{"compound": "Nb6MnIn", "space_group": "Pm-3", "method": "r2SCAN", "μ_0M_s [T]": 0.038, "P(EF) [%]": 24}
{"compound": "CsI₆PbV", "space_group": "P1, No. 1", "method": "r2SCAN+U+rVV10", "μ_0M_s [T]": 0.064}
{"compound": "ScNi3", "space_group": "Pm-3m", "method": "r2SCAN", "μ_0M_s [T]": 0.15, "P(EF) [%]": -78}
{"compound": "Co8Ge", "space_group": "I4/mmm", "method": "r2SCAN", "μ_0M_s [T]": 1.65, "P(EF) [%]": -57}
{"compound": "Br₆IrMn", "space_group": "P-31m, No. 162", "method": "r2SCAN+U+rVV10", "μ_0M_s [T]": 0.21, "P(EF) [%]": 100}
{"compound": "C₂FeMnSr", "space_group": "I-4m2, No. 119", "method": "r2SCAN", "μ_0M_s [T]": 0.18, "P(EF) [%]": -12}
{"compound": "FeIr4Zn2Sn", "space_group": "P4/mmm", "method": "r2SCAN", "μ_0M_s [T]": 0.45, "P(EF) [%]": 27}
{"compound": "CaLa₂N₂", "space_group": "Immm, No. 71", "method": "r2SCAN", "μ_0M_s [T]": 0.067, "P(EF) [%]": -34}
{"compound": "Mn3SnO8", "space_group": "P63mc", "method": "r2SCAN+U", "μ_0M_s [T]": 0.80}
{"compound": "IrO₆Sr₂Y", "space_group": "Fm-3m, No. 225", "method": "r2SCAN", "μ_0M_s [T]": 0.17, "P(EF) [%]": -100}
{"compound": "Fe2Co4GaSi", "space_group": "R-3m", "method": "r2SCAN", "μ_0M_s [T]": 1.44, "P(EF) [%]": 100}
{"compound": "Ba₂FeO₆U", "space_group": "Fm-3m, No. 225", "method": "r2SCAN+U", "μ_0M_s [T]": 0.48}
{"compound": "NaCd2PuO6", "space_group": "R3", "method": "r2SCAN", "μ_0M_s [T]": 0.085}
{"compound": "ordered Ni₃Sn₀.₅Ge₀.₅", "space_group": "P4/mmm, No. 123", "method": "r2SCAN", "μ_0M_s [T]": 0.033, "P(EF) [%]": -51}
{"compound": "AgNiY₃", "space_group": "C2/m, No. 12", "method": "r2SCAN", "μ_0M_s [T]": 0.059, "P(EF) [%]": 13}
{"compound": "ZrNi4Rh", "space_group": "F-43m", "method": "r2SCAN", "μ_0M_s [T]": 0.30, "P(EF) [%]": -51}
{"compound": "Na6FeF8", "space_group": "Immm", "method": "r2SCAN+U", "μ_0M_s [T]": 0.24}
{"compound": "KNiRhF5", "space_group": "Imma", "method": "r2SCAN+U", "μ_0M_s [T]": 0.041, "P(EF) [%]": -85}
{"compound": "Ag₃GeO₄", "space_group": "P-43n, No. 218", "method": "r2SCAN", "μ_0M_s [T]": 0.11, "P(EF) [%]": -79}
{"compound": "F₆FrZn₂", "space_group": "P-31m, No. 162", "method": "r2SCAN", "μ_0M_s [T]": 0.071, "P(EF) [%]": -100}
{"compound": "C24H20Mn3N10O10", "space_group": "P-1", "method": "r2SCAN+rVV10", "μ_0M_s [T]": 0.086}
{"compound": "Co₄ScSi₂", "space_group": "P4₂/mnm, No. 136", "method": "r2SCAN", "μ_0M_s [T]": 0.74, "P(EF) [%]": -28}
{"compound": "ScTi2V", "space_group": "P4/mmm", "method": "r2SCAN", "μ_0M_s [T]": 0.018, "P(EF) [%]": 77}
{"compound": "C₈H₁₂CuN₄O₆V₂", "space_group": "P2₁/c, No. 14", "method": "r2SCAN+rVV10", "μ_0M_s [T]": 0.035}
{"compound": "Cs3Sc2CrSe6", "space_group": "C2/m", "method": "r2SCAN+rVV10", "μ_0M_s [T]": 0.10}
{"compound": "Fe₄Mn₃", "space_group": "I4/mmm, No. 139", "method": "r2SCAN", "μ_0M_s [T]": 0.50, "P(EF) [%]": 3}
{"compound": "AgS₃TlU", "space_group": "Cmcm, No. 63", "method": "r2SCAN+rVV10", "μ_0M_s [T]": 0.16}
{"compound": "AmNi₄O₈", "space_group": "C2/m, No. 12", "method": "r2SCAN+U", "μ_0M_s [T]": 0.68}
{"compound": "CuMnSe₄Zn₂", "space_group": "I-42m, No. 121", "method": "r2SCAN", "μ_0M_s [T]": 0.26, "P(EF) [%]": 100}
{"compound": "BaF₆NiPb", "space_group": "P3, No. 143", "method": "r2SCAN+U", "μ_0M_s [T]": 0.18}
{"compound": "AgCl₂Fe₂I₆", "space_group": "P-3, No. 147", "method": "r2SCAN+U+rVV10", "μ_0M_s [T]": 0.25, "P(EF) [%]": 100}
{"compound": "Mg2RhIrO6", "space_group": "R3", "method": "r2SCAN", "μ_0M_s [T]": 0.23, "P(EF) [%]": -100}